DFT results

At the r²SCAN level, interstitial He at the 90° Shockley partial in C (space group Fd-3m) (Burgers vector 1/6⟨112⟩, line along ⟨110⟩, glide plane (111), core structure: glide set, with the double-period reconstruction, one defect per 10.1 Å of line) shows a distance from He to its nearest atom (at the core, charge 0) of 1.76 Å, a Löwdin charge of He (at the core, charge 0) of 0.09 e, a distance of its best site from the core's centre (charge 0) of 1.1 Å and an excess Voronoi volume of its best site in the clean core (charge 0) of 5.6 %.